Simulation summary

compound  symmetry  functional  largest atomic moment [μB]  magnetisation [T]  lead of parallel spins over the best other order [meV per magnetic atom]
V₂TeI₂  P6₃/mmc  r2SCAN  2.58  0.00  -72